Simulation summary

| formula | symmetry | functional | G [GPa] | modulus of elasticity in tension [GPa] |
|---|---|---|---|---|
| Al2BaLa9N8 | P4mm | r2SCAN | 45 | 114 |
| CuMg4O5 | Pnnm | r2SCAN | 111 | 270 |
| In4GeTe3Se | Pa-3 | r2SCAN+rVV10 | 19 | 48 |
| GaNbO48Si22 | C2 | r2SCAN+rVV10 | 38 | 86 |
| nickel orthotitanate | Fd-3m | r2SCAN+U | 75 | 199 |
| Be4BCl3F8 | Amm2 | r2SCAN | 10 | 25 |
| Hf3Si2 | P4/mbm | r2SCAN | 105 | 255 |
| Li4Mg3O5 | R-3m | r2SCAN | 101 | 238 |